DFT results

According to r2SCAN, orthorhombic MoW2Si6 (No. 21) (biaxially strained by -0.5% in the (001) plane) has a strain energy E_s of 0.945 meV per atom and a half-trace of the in-plane stress tensor (compression negative) of -2.295 GPa.
According to EAM (force field), orthorhombic WTa (No. 65) (-4.5% [010] uniaxial strain) has a strain energy E_s of 30.66 meV per atom and a uniaxial normal stress (compression negative) of -12.50 GPa.
According to PET-OMat-S+D3(BJ) (machine-learned potential), tetragonal Zn3Pb2P2O2 (No. 139) (-1.2% [100] uniaxial strain) has a strain energy E_s of 0.767 meV per atom and a uniaxial normal stress (compression negative) of -1.260 GPa.
According to PBEsol, hexagonal Ag3Ni2Sr (No. 191) (biaxially strained by -1% in the (0001) plane) has a strain energy E_s of 1.882 meV per atom and a half-trace of the in-plane stress tensor (compression negative) of -1.709 GPa.
According to SevenNet-0+D3(BJ) (machine-learned potential), YSi2NbO8 (I-4) (-0.75% biaxial strain in the (100) plane) has a strain energy E_s of 1.080 meV per atom and a half-trace of the in-plane stress tensor (compression negative) of -2.313 GPa.
According to PET-MAD-S 1.6 (machine-learned potential), orthorhombic ordered Ge0.25Si0.75 (No. 42) (biaxially strained by +1% in the (100) plane) has a strain energy E_s of 2.137 meV per atom and a half-trace of the in-plane stress tensor (compression negative) of 1.552 GPa.
According to PET-OMAD-S (machine-learned potential), cubic AuNb3 (No. 223) (uniaxial [110] strain of +4.5%, laterally clamped) has a strain energy E_s of 24.78 meV per atom and a uniaxial normal stress (compression negative) of 9.822 GPa.
At the r2SCAN level, WO3 (Pm-3m) (-3% uniaxial strain along [110]) shows a strain energy E_s of 9.756 meV per atom and a uniaxial normal stress (compression negative) of -7.278 GPa.
At the AM05 level, trigonal ordered Ge0.625Si0.375 (No. 156) (biaxially strained by +2% in the (0001) plane) shows a strain energy E_s of 9.841 meV per atom and a half-trace of the in-plane stress tensor (compression negative) of 3.441 GPa.
According to SevenNet-0+D3(BJ) (machine-learned potential), a two-dimensional structure of ZrS2 (-2% in-plane biaxial strain) has a strain energy E_s of 8.138 meV per atom and an average in-plane stress (tensile positive) of -1.751 N/m.
According to MACE-MPA-0 (machine-learned potential), rhombohedral AlInMgO4 (No. 160) (-1% [1-100] uniaxial strain) has a strain energy E_s of 0.580 meV per atom and a uniaxial normal stress (compression negative) of -1.604 GPa.
According to PBE, chalcopyrite MgSiN2 (-0.8% [001] uniaxial strain) has a strain energy E_s of 0.187 meV per atom and a uniaxial normal stress (compression negative) of -0.645 GPa.
According to PET-MAD-S 1.6+D3(BJ) (machine-learned potential), rhombohedral ordered GaP0.4As0.4Sb0.2 (No. 160) (biaxially strained by -2.4% in the (10-10) plane) has a strain energy E_s of 11.63 meV per atom and a half-trace of the in-plane stress tensor (compression negative) of -3.602 GPa.
At the MEAM (force field) level, L12 PdCu3 (Pm-3m) (+2% biaxial strain in the (111) plane) shows a strain energy E_s of 7.630 meV per atom and a half-trace of the in-plane stress tensor (compression negative) of 4.744 GPa.
According to MACE-MPA-0 (machine-learned potential), a two-dimensional structure of MoSeTe (+2.4% in-plane biaxial strain) has a strain energy E_s of 12.87 meV per atom and an average in-plane stress (tensile positive) of 2.416 N/m.
According to PET-OMat-S (machine-learned potential), cubic Cs3Sb (-1% [110] uniaxial strain) has a strain energy E_s of -0.093 meV per atom and a uniaxial normal stress (compression negative) of 0.023 GPa.
At the PBEsol level, monoclinic Sc4YN5 (No. 12) (biaxially strained by -2% in the (001) plane) shows a strain energy E_s of 14.34 meV per atom and a half-trace of the in-plane stress tensor (compression negative) of -9.804 GPa.
According to EAM (force field), monoclinic Ta5W3 (No. 10) (shear strain of +4.5% between the [001] and [010] directions) has a strain energy E_s of 9.437 meV per atom and a tangential stress of 3.905 GPa.
According to PBEsol, kesterite SnZnCu2Se4 (biaxially strained by +2.4% in the (001) plane, cell otherwise fixed) has a strain energy E_s of 10.53 meV per atom and a half-trace of the in-plane stress tensor (compression negative) of 3.063 GPa.
At the PET-MAD-S 1.6 (machine-learned potential) level, Ta2Nb3VN6 (P3m1) (+3% uniaxial strain along [1-100]) shows a strain energy E_s of 14.22 meV per atom and a uniaxial normal stress (compression negative) of 14.17 GPa.
At the GFN1-xTB (tight binding) level, B20 CoSi (biaxially strained by +1.2% in the (001) plane) shows a strain energy E_s of 3.377 meV per atom and a half-trace of the in-plane stress tensor (compression negative) of 3.835 GPa.
At the PBEsol level, GeSiO4 (P2) (-1.5% uniaxial strain along [001]) shows a strain energy E_s of 0.481 meV per atom and a uniaxial normal stress (compression negative) of -0.849 GPa.
According to CHGNet 0.3.0 (machine-learned potential), Nb5MoN6 (P-6m2) (-3% biaxial strain in the (0001) plane) has a strain energy E_s of 17.57 meV per atom and a half-trace of the in-plane stress tensor (compression negative) of -9.563 GPa.
At the PET-OMat-S (machine-learned potential) level, monoclinic VTiHf2O8 (No. 12) (biaxially strained by -1.6% in the (001) plane) shows a strain energy E_s of 5.624 meV per atom and a half-trace of the in-plane stress tensor (compression negative) of -4.940 GPa.